Simulation summary

LaSiBi2 (P4/mmm), on the lattice of LaGeBi2 / DFT-r2SCAN / G_Hill 20.32 GPa / isotropic Young's modulus in the Voigt–Reuss–Hill (VRH) scheme 54.34 GPa / C11 80.78 GPa / C12 48.63 GPa / C13 46.02 GPa / C33 63.31 GPa
trigonal Ga5AlAs4Sb2 (No. 156) / PET-OMat-S (machine-learned potential) / G_Hill 32.50 GPa / isotropic Young's modulus in the Voigt–Reuss–Hill (VRH) scheme 81.13 GPa / C11 101.1 GPa / C12 36.57 GPa / C13 22.72 GPa / C33 117.2 GPa
orthorhombic CaPtAs2 (No. 63) / PET-OMat-S (machine-learned potential) / G_Hill 24.83 GPa / isotropic Young's modulus in the Voigt–Reuss–Hill (VRH) scheme 67.76 GPa / Poisson's ratio (Hill) 0.364 / isotropic aggregate VP 3.942 km s⁻¹ / transverse sound velocity vt of the polycrystalline aggregate 1.821 km s⁻¹ / Debye temperature derived from elastic moduli 220.2 K
trigonal RbHgTlCl6 (No. 149) / PET-OMAD-S (machine-learned potential) / G_Hill 4.18 GPa / isotropic Young's modulus in the Voigt–Reuss–Hill (VRH) scheme 11.46 GPa / C11 27.34 GPa / C12 18.73 GPa / C13 10.38 GPa / C33 14.26 GPa
Sn2SiSSe5 (P3m1), on the lattice of Sn2GeSSe5 / rVV10 / G_Hill 15.01 GPa / isotropic Young's modulus in the Voigt–Reuss–Hill (VRH) scheme 39.12 GPa / C11 80.83 GPa / C12 33.77 GPa / C13 20.52 GPa / C33 30.23 GPa
cubic WCo4Pt (No. 216) / MACE-MPA-0 (machine-learned potential) / G_Hill 111.3 GPa / isotropic Young's modulus in the Voigt–Reuss–Hill (VRH) scheme 292.9 GPa / C11 401.3 GPa / C12 198.0 GPa / C44 118.2 GPa / Poisson's ratio (Hill) 0.316
orthorhombic Au6CdBi (No. 25) / PET-MAD-S 1.6 (machine-learned potential) / G_Hill 13.41 GPa / isotropic Young's modulus in the Voigt–Reuss–Hill (VRH) scheme 38.68 GPa / Poisson's ratio (Hill) 0.442 / isotropic aggregate VP 2.832 km s⁻¹ / transverse sound velocity vt of the polycrystalline aggregate 0.914 km s⁻¹ / Debye temperature derived from elastic moduli 115.2 K
TiCuPtAl (F-43m) / SevenNet-0 (machine-learned potential) (remark: doubtful: it relaxed to a cell whose proportions differ from the given one's by over 8%) / G_Hill 19.89 GPa / isotropic Young's modulus in the Voigt–Reuss–Hill (VRH) scheme 57.43 GPa / C11 218.1 GPa / C12 131.1 GPa / C13 158.2 GPa / C33 203.1 GPa
tetragonal carbon diselenide (No. 136) / r2SCAN+D3(BJ) (remark: doubtful: it relaxed to a cell whose proportions differ from the given one's by over 8%) / G_Hill 2.24 GPa / isotropic Young's modulus in the Voigt–Reuss–Hill (VRH) scheme 5.93 GPa / Poisson's ratio (Hill) 0.326
tetragonal CsCaBi (No. 129), at 3 GPa / DFT-r2SCAN / G_Hill 7.16 GPa / isotropic Young's modulus in the Voigt–Reuss–Hill (VRH) scheme 19.88 GPa / C11 47.22 GPa / C12 17.46 GPa / C13 23.17 GPa
Fe5Pt4Ni (P4/mmm) / EAM (force field) / G_Hill 52.76 GPa / isotropic Young's modulus in the Voigt–Reuss–Hill (VRH) scheme 145.1 GPa / C11 291.5 GPa / C12 135.8 GPa / C13 181.6 GPa / C33 194.3 GPa
orthorhombic Ag2CdSnSSe3 (No. 39) / PET-OMAD-S (machine-learned potential) / G_Hill 12.36 GPa / isotropic Young's modulus in the Voigt–Reuss–Hill (VRH) scheme 34.32 GPa / highest Γ-point phonon frequency of the simulation cell 320.9 cm-1 / energy relative to the Cm ordering 32.56 meV per atom / Poisson's ratio (Hill) 0.388 / isotropic aggregate VP 3.464 km s⁻¹
HgZn3Se3Te (P3m1) / Stillinger-Weber (force field) / G_Hill 24.63 GPa / isotropic Young's modulus in the Voigt–Reuss–Hill (VRH) scheme 65.78 GPa / C11 109.9 GPa / C12 54.32 GPa / C13 45.79 GPa / C33 92.77 GPa
trigonal SrCuO6I (No. 162) / MACE-MPA-0 (machine-learned potential) / G_Hill 14.79 GPa / isotropic Young's modulus in the Voigt–Reuss–Hill (VRH) scheme 40.87 GPa / highest Γ-point phonon frequency of the simulation cell 512.1 cm-1 / energy relative to the P312 ordering 346.1 meV per atom / Poisson's ratio (Hill) 0.381 / isotropic aggregate VP 4.144 km s⁻¹
trigonal CsTlZn2Sb2 (No. 164) / MACE-MPA-0 (machine-learned potential) / G_Hill 13.89 GPa / isotropic Young's modulus in the Voigt–Reuss–Hill (VRH) scheme 35.38 GPa / C11 66.84 GPa / C12 29.93 GPa / C13 15.17 GPa / C33 22.63 GPa
tetragonal ScRhSnAl4 (No. 123) / PET-OMat-S (machine-learned potential) / G_Hill 44.29 GPa / isotropic Young's modulus in the Voigt–Reuss–Hill (VRH) scheme 114.7 GPa / C11 174.4 GPa / C12 45.78 GPa / C13 57.81 GPa / C33 169.6 GPa